monoclinic HfO₂ was studied in HSE, where its magnetization M equals 0.0 μB/atom. Sc₂Hf₅Nb₃C₁₀ (C2/m, #12) was studied in r²SCAN, where its magnetization M equals 0.0 μB/atom. Within vdW-DF-cx, K₂Sr₈Te₉ (P4/nmm, #129) is found to have a magnetization M of 0.0 μB/atom. Zr₉Sn₂C₆Sb₂ (P2/m, #10) was studied in r²SCAN, where its magnetization M equals 0.0 μB/atom. Ba₆ZnSnON (P2, #3) was studied in r²SCAN, where its magnetization M equals 0.0 μB/atom. Within r²SCAN, Tl₂Ag₂GeS₄ (C222, #21) is found to have a magnetization M of 0.0 μB/atom. Within r²SCAN, Fe₇Rh₂Al (P4/mmm, #123) is found to have a magnetization M of 2.0 μB/atom. Within r²SCAN+U+rVV10, Cu₂Si₂O₅ (P2₁/c, #14) is found to have a magnetization M of 0.0 μB/atom.